compound; symmetry; theory; result
Pd5Cu6Au; Immm; DFT-r2SCAN; "PDOS(EF) of palladium 4d orbitals per eV per atom of Pd 0.19; PDOS(EF) of copper 3d orbitals per eV per atom of Cu 0.15; PDOS(EF) of gold 5d orbitals per eV per atom of Au 0.034"
Rb5Hg3F12; P-62m, no. 189; DFT-r2SCAN; "PDOS(EF) of mercury 5d orbitals per eV per atom of Hg 0.84; PDOS(EF) of fluorine 2p orbitals per eV per atom of F 0.43"
YPdGa2; Cmcm, no. 63; DFT-r2SCAN; "PDOS(EF) of yttrium 4d orbitals per eV per atom of Y 0.64; PDOS(EF) of palladium 4d orbitals per eV per atom of Pd 0.17; PDOS(EF) of gallium 4s orbitals per eV per atom of Ga 0.028; PDOS(EF) of gallium 4p orbitals per eV per atom of Ga 0.27"
Sc6NS2; P2_1/c, no. 14; DFT-r2SCAN; "PDOS(EF) of scandium 3d orbitals per eV per atom of Sc 0.96; PDOS(EF) of nitrogen 2p orbitals per eV per atom of N 0.070; PDOS(EF) of sulfur 3p orbitals per eV per atom of S 0.058"
Zr5Ru4Zn; P4/mmm, no. 123; DFT-r2SCAN; "PDOS(EF) of zirconium 4d orbitals per eV per atom of Zr 0.20; PDOS(EF) of ruthenium 4d orbitals per eV per atom of Ru 0.12; PDOS(EF) of zinc 3d orbitals per eV per atom of Zn 0.003"
BaCu2Sb2; P4/nmm, no. 129; DFT-r2SCAN; "PDOS(EF) of barium 5d orbitals per eV per atom of Ba 0.17; PDOS(EF) of copper 3d orbitals per eV per atom of Cu 0.15; PDOS(EF) of antimony 5s orbitals per eV per atom of Sb 0.032; PDOS(EF) of antimony 5p orbitals per eV per atom of Sb 0.47"
Cu2CoBr5; Cm, no. 8; r2SCAN+U+rVV10; "PDOS(EF) of copper 3d orbitals per eV per atom of Cu 0.77; PDOS(EF) of cobalt 3d orbitals per eV per atom of Co 0.023; PDOS(EF) of bromine 4p orbitals per eV per atom of Br 0.26"
Ti8Mo2Rh; C2/m, no. 12; DFT-r2SCAN; "PDOS(EF) of titanium 3d orbitals per eV per atom of Ti 0.98; PDOS(EF) of molybdenum 4d orbitals per eV per atom of Mo 0.53; PDOS(EF) of rhodium 4d orbitals per eV per atom of Rh 0.17"